Computed values

HF-mediated splitting of the Ti–O bond in the Ti(OSiH₃)₂(OH)-OSiH₃ cluster model of titanium silicate in aqueous media, 3 additional explicit waters, etchant concentration 1 mol/L, via initial coordination of the entering group to the metal by ωB97M-V/SMD//B3LYP-D4 (remark: this method missed its lab check; the change with temperature is unreliable; the metal has fewer neighbors than in many solids, so may react far more easily than its film; the metal may hold too few waters; ωB97M-V's barriers on metals are below measured ones; forms with a further bridge, which can be much lower, were left out) → Gibbs energy barrier at 80 °C (largest rise from the reactants or any minimum reached first) 53.1 kJ/mol, log10 of the Eyring rate per bond in s⁻¹ (80 °C, 1 mol/L of etchant) 5.0
W-O bond breaking by HF₂⁻(aq) in WO₃ modeled as a WO₂(OH)-OWO₂OH cluster, 1 extra explicit water, etchant concentration 1 mol dm⁻³, route on which the metal binds the new group first by ωB97M-V/SMD//B3LYP-D4 (remark: this method missed its lab check; the change with temperature is unreliable; the metal has fewer neighbors than in many solids, so may react far more easily than its film; the metal may hold too few waters; with so few waters the barrier may be far off; ωB97M-V's barriers on metals are below measured ones; forms with a further bridge, which can be much lower, were left out) → Gibbs energy barrier at 80 °C (largest rise from the reactants or any minimum reached first) 38.8 kJ/mol, log10 of the Eyring rate per bond in s⁻¹ (80 °C, 1 mol/L of etchant) 7.1
Sc-N bond cleavage of ScF₂(H₂O)-NHSc(OH)₂(H₂O) by aqueous H₂O₂ on a path conserving the O-O bond of H₂O₂, with ScF₂(H₂O)-NHSc(OH)₂(H₂O) a cluster model of ScN, 3 additional explicit waters, etchant concentration 1 mol/L, via initial coordination of the entering group to the metal by ωB97M-V/SMD//B3LYP-D4 (remark: this method missed its lab check; the change with temperature is unreliable; the metal has fewer neighbors than in many solids, so may react far more easily than its film; the metal may hold too few waters; ωB97M-V's barriers on metals are below measured ones; forms with a further bridge, which can be much lower, were left out) → Gibbs energy barrier at 80 °C (largest rise from the reactants or any minimum reached first) 50.2 kJ/mol, log10 of the Eyring rate per bond in s⁻¹ (80 °C, 1 mol/L of etchant) 5.4
Si-Ge bond breaking by OH⁻(aq) in SiGe modeled as a Si(OH)F₂-GeH₃ cluster, microsolvated by 3 extra waters, 1 mol/L etchant, associative route by ωB97M-V/SMD//B3LYP-D4 (remark: this method missed its lab check; the change with temperature is unreliable; ωB97M-V's barriers for Ge and SiGe are far above those from measured etch rates) → Gibbs energy barrier at 80 °C (largest rise from the reactants or any minimum reached first) 51.1 kJ/mol, log10 of the Eyring rate per bond in s⁻¹ (80 °C, 1 mol/L of etchant) 5.3
the aqueous cleavage of the Ti-O bond of Ti(OSiH3)2(OH)-OSiH3 (a cluster model of a silicate of Ti) by OH⁻, 3 further explicit waters, etchant at 1 mol/L, hydrolysis by ωB97M-V/SMD//B3LYP-D4 (remark: this method missed its lab check; the change with temperature is unreliable; the metal has fewer neighbors than in many solids, so may react far more easily than its film; the metal may hold too few waters; ωB97M-V's barriers on metals are below measured ones; forms with a further bridge, which can be much lower, were left out) → Gibbs energy barrier at 80 °C (largest rise from the reactants or any minimum reached first) 30.4 kJ/mol, log10 of the Eyring rate per bond in s⁻¹ (80 °C, 1 mol/L of etchant) 8.4
Al-N bond cleavage of AlCl₂(H₂O)-NHAl(OH)₂(H₂O) by aqueous H₂O₂ on a path conserving the O-O bond of H₂O₂, with AlCl₂(H₂O)-NHAl(OH)₂(H₂O) a cluster model of AlN, 3 additional explicit waters, etchant concentration 1 mol/L, via initial coordination of the entering group to the metal by ωB97M-V/SMD//B3LYP-D4 (remark: this method missed its lab check; the change with temperature is unreliable; the metal has fewer neighbors than in many solids, so may react far more easily than its film; the metal may hold too few waters; ωB97M-V's barriers on metals are below measured ones; forms with a further bridge, which can be much lower, were left out) → Gibbs energy barrier at 80 °C (largest rise from the reactants or any minimum reached first) 77.7 kJ/mol, log10 of the Eyring rate per bond in s⁻¹ (80 °C, 1 mol/L of etchant) 1.4
H₂O₂ oxidation of the Si–H bond of the Si model cluster SiH(SiH₃)(OH)–H in water, 3 extra explicit H2O, [etchant] = 1 M, multistep oxidation pathway by ωB97M-V/SMD//B3LYP-D4 (remark: this method missed its lab check; the change with temperature is unreliable) → Gibbs energy barrier at 80 °C (largest rise from the reactants or any minimum reached first) 134.6 kJ/mol, log10 of the Eyring rate per bond in s⁻¹ (80 °C, 1 mol/L of etchant) -7.0
H₃O⁺-mediated Al–N bond hydrolysis in Al(OH)F(H₂O)–NHAl(OH)₂(H₂O) (AlN cluster model) in aqueous solution, hydrolysis reaction, 3 additional explicit waters, etchant concentration 1 mol/L by ωB97M-V/SMD//B3LYP-D4 (remark: this method missed its lab check; the change with temperature is unreliable; the metal has fewer neighbors than in many solids, so may react far more easily than its film; the metal may hold too few waters; ωB97M-V's barriers on metals are below measured ones; forms with a further bridge, which can be much lower, were left out) → Gibbs energy barrier at 80 °C (largest rise from the reactants or any minimum reached first) 74.4 kJ/mol, log10 of the Eyring rate per bond in s⁻¹ (80 °C, 1 mol/L of etchant) 1.9, Gibbs energy barrier at 160 °C (largest rise from the reactants or any minimum reached first) 76.1 kJ/mol, log10 of the Eyring rate per bond in s⁻¹ (160 °C, 1 mol/L of etchant) 3.8
the aqueous cleavage of the Si-Si bond of Si(OH)-Si at a corner of a ten-atom cage cut from silicon and capped with H, as on a (111) face (a cluster model of silicon) by water (helped by H3PO4), 3 further explicit waters, etchant at 1 mol/L, associative path by ωB97M-V/SMD//B3LYP-D4 (remark: this method missed its lab check; the change with temperature is unreliable) → Gibbs energy barrier at 80 °C (largest rise from the reactants or any minimum reached first) 113.5 kJ/mol, log10 of the Eyring rate per bond in s⁻¹ (80 °C, 1 mol/L of etchant) -3.9, Gibbs energy barrier at 160 °C (largest rise from the reactants or any minimum reached first) 129.6 kJ/mol, log10 of the Eyring rate per bond in s⁻¹ (160 °C, 1 mol/L of etchant) -2.7
aqueous Al-N scission with H₃PO₄ as the etching species (Al(OH)F(H₂O)-NHAl(OH)₂(H₂O) cluster for AlN), 3 additional explicit waters, etchant concentration 1 mol/L, via initial coordination of the entering group to the metal by ωB97M-V/SMD//B3LYP-D4 (remark: this method missed its lab check; the change with temperature is unreliable; rough, as its top isn't a saddle; the metal has fewer neighbors than in many solids, so may react far more easily than its film; the metal may hold too few waters; ωB97M-V's barriers on metals are below measured ones; forms with a further bridge, which can be much lower, were left out) → Gibbs energy barrier at 80 °C (largest rise from the reactants or any minimum reached first) 67.3 kJ/mol, log10 of the Eyring rate per bond in s⁻¹ (80 °C, 1 mol/L of etchant) 2.9, Gibbs energy barrier at 160 °C (largest rise from the reactants or any minimum reached first) 66.3 kJ/mol, log10 of the Eyring rate per bond in s⁻¹ (160 °C, 1 mol/L of etchant) 5.0
aqueous oxidation of the Si-H bond of Si-H on the dimer of a nine-atom cage cut from Si(100) and capped with H (a cluster model of silicon) by H2O2 with F⁻, extra explicit H2O: 3, etchant: 1 M and preassociated, oxidation: multistep by ωB97M-V/SMD//B3LYP-D4 (remark: this method missed its lab check; the change with temperature is unreliable) → Gibbs energy barrier at 80 °C (largest rise from the reactants or any minimum reached first) 140.8 kJ/mol, log10 of the Eyring rate per bond in s⁻¹ (80 °C, 1 mol/L of preassociated etchant) -8.0
aqueous-phase scission of the silicon–germanium bond in SiH₂(GeH₃)-GeH₃ (a molecular model for SiGe) by the F⁻ ion, microsolvated by 2 extra waters, 1 mol/L etchant, associative route by ωB97M-V/SMD//B3LYP-D4 (remark: this method missed its lab check; the change with temperature is unreliable; ωB97M-V's barriers for Ge and SiGe are far above those from measured etch rates) → Gibbs energy barrier at 80 °C (largest rise from the reactants or any minimum reached first) 72.2 kJ/mol, log10 of the Eyring rate per bond in s⁻¹ (80 °C, 1 mol/L of etchant) 2.2
the aqueous oxidation of the In-Sb bond of InCl2(H2O)-SbH2 (a cluster model of InSb) by Br2, 3 further explicit waters, etchant at 1 mol/L, multistep oxidation by ωB97M-V/SMD//B3LYP-D4 (remark: this method missed its lab check; the change with temperature is unreliable; rough, as its top isn't a saddle; the metal has fewer neighbors than in many solids, so may react far more easily than its film; the metal may hold too few waters; ωB97M-V's barriers on metals are below measured ones) → Gibbs energy barrier at 80 °C (largest rise from the reactants or any minimum reached first) 30.0 kJ/mol, log10 of the Eyring rate per bond in s⁻¹ (80 °C, 1 mol/L of etchant) 8.4
hydrolytic cleavage of the germanium–silicon bond of the SiGe model compound GeH(SiH₃)(OH)-SiH₃ facilitated by aqueous H₃PO₄, microsolvated by 3 additional H2O, c(etchant) = 1 mol/L, direct path without an adduct by ωB97M-V/SMD//B3LYP-D4 (remark: this method missed its lab check; the change with temperature is unreliable; ωB97M-V's barriers for Ge and SiGe are far above those from measured etch rates) → Gibbs energy barrier at 80 °C (largest rise from the reactants or any minimum reached first) 179.8 kJ/mol, log10 of the Eyring rate per bond in s⁻¹ (80 °C, 1 mol/L of etchant) -13.7, Gibbs energy barrier at 160 °C (largest rise from the reactants or any minimum reached first) 196.0 kJ/mol, log10 of the Eyring rate per bond in s⁻¹ (160 °C, 1 mol/L of etchant) -10.7
aqueous cleavage of the Si-H bond of Si(OH)-H on an edge of a ten-atom cage cut from silicon and capped with H, as on a (100) face (a cluster model of silicon) by OH⁻ with N(CH3)4⁺, associative mechanism, 3 additional explicit waters, preformed etchant complex at 1 mol/L by ωB97M-V/SMD//B3LYP-D4 (remark: this method missed its lab check; the change with temperature is unreliable) → Gibbs energy barrier at 80 °C (largest rise from the reactants or any minimum reached first) 47.7 kJ/mol, log10 of the Eyring rate per bond in s⁻¹ (80 °C, 1 mol/L of preassociated etchant) 5.8
the aqueous cleavage of the Si-O bond of Si(OSiH3)2(O⁻)-OSiH3 (a cluster model of SiO2 in an alkali) by F⁻, 3 further explicit waters, etchant at 1 mol/L, associative path by ωB97M-V/SMD//B3LYP-D4 (remark: this method missed its lab check; the change with temperature is unreliable; a structure keeps a stray imaginary mode; continuum solvation is poor at so high a charge) → Gibbs energy barrier at 80 °C (largest rise from the reactants or any minimum reached first) 87.6 kJ/mol, log10 of the Eyring rate per bond in s⁻¹ (80 °C, 1 mol/L of etchant) -0.1
Si–O bond-breaking reaction between H2O and the organosilicate low-k model compound Si(CH₃)₂(OH)-OH in the aqueous phase, +3 explicit H2O, pure H2O, associative by ωB97M-V/SMD//B3LYP-D4 (remark: this method missed its lab check; the change with temperature is unreliable) → Gibbs energy barrier at 80 °C (largest rise from the reactants or any minimum reached first) 147.2 kJ/mol, log10 of the Eyring rate per bond in s⁻¹ (80 °C, in pure water) -8.9, Gibbs energy barrier at 160 °C (largest rise from the reactants or any minimum reached first) 162.6 kJ/mol, log10 of the Eyring rate per bond in s⁻¹ (160 °C, in pure water) -6.7
H₃O⁺-mediated Al–O bond hydrolysis in AlF₂(H₂O)–OAl(OH)₂(H₂O) (Al₂O₃ cluster model) in aqueous solution, hydrolysis reaction, 3 additional explicit waters, etchant concentration 1 mol/L by ωB97M-V/SMD//B3LYP-D4 (remark: this method missed its lab check; the change with temperature is unreliable; the metal has fewer neighbors than in many solids, so may react far more easily than its film; the metal may hold too few waters; ωB97M-V's barriers on metals are below measured ones; forms with a further bridge, which can be much lower, were left out) → Gibbs energy barrier at 80 °C (largest rise from the reactants or any minimum reached first) 42.4 kJ/mol, log10 of the Eyring rate per bond in s⁻¹ (80 °C, 1 mol/L of etchant) 6.6, Gibbs energy barrier at 160 °C (largest rise from the reactants or any minimum reached first) 43.0 kJ/mol, log10 of the Eyring rate per bond in s⁻¹ (160 °C, 1 mol/L of etchant) 7.8
the aqueous cleavage of the Si-O bond of Si(OH)2-O in the ring Si(OH)2O(SiH2O)3 (a cluster model of SiO2) by two HF, 3 further explicit waters, etchant at 1 mol/L, its parts already together, associative path by ωB97M-V/SMD//B3LYP-D4 (remark: this method missed its lab check; the change with temperature is unreliable) → Gibbs energy barrier at 80 °C (largest rise from the reactants or any minimum reached first) 64.8 kJ/mol, log10 of the Eyring rate per bond in s⁻¹ (80 °C, 1 mol/L of preassociated etchant) 3.3
Si-O bond breaking by H₂PO₄⁻(aq) in SiO₂ modeled as a Si(OSiH₃)₃-OSiH₃ cluster, microsolvated by 3 extra waters, 1 mol/L etchant, associative route by ωB97M-V/SMD//B3LYP-D4 (remark: this method missed its lab check; the change with temperature is unreliable) → Gibbs energy barrier at 80 °C (largest rise from the reactants or any minimum reached first) 72.5 kJ/mol, log10 of the Eyring rate per bond in s⁻¹ (80 °C, 1 mol/L of etchant) 2.1, Gibbs energy barrier at 160 °C (largest rise from the reactants or any minimum reached first) 90.8 kJ/mol, log10 of the Eyring rate per bond in s⁻¹ (160 °C, 1 mol/L of etchant) 2.0